DFT results

Task: estimate the RPBE result for S solute atom in the [001]-tilt Σ5 (210) symmetric grain boundary of bcc Mo (one impurity atom per 0.89 nm²) (remark: the same calculation in r2SCAN missed its lab check).
Answer: segregation energy from a substitutional site in bulk Mo (negative if bound) (most stable site) -2.40 eV

Q: What does r2SCAN give for S at the coincidence interface of Mo(110) with Ti-terminated TiN(111) (substituting on the most compressed Mo site, one solute atom per 0.98 nm², matched at 14:13 surface cells, rotated by 0.8°, TiN strained by 0.2% and -2.7%) (remark: not checked against measurements; an idealized interface, with no sites tried inside the TiN)?
A: The segregation energy from a substitutional site in bulk Mo (negative if bound) is -0.15 eV.

Task: estimate the r2SCAN result for P at the Mo(110)/β-Si$_{3}$N$_{4}$(0001) coincidence interface (A = 1.05 nm² per solute, coincidence lattice of 15:2 surface meshes, azimuthal rotation 19.5°, Si$_{3}$N$_{4}$ strained by 3.6% and 1.5%) (remark: not checked against measurements; an idealized interface, with no sites tried inside the Si3N4).
Answer: segregation energy from a substitutional site in bulk Mo (negative if bound) (most stable site) -1.64 eV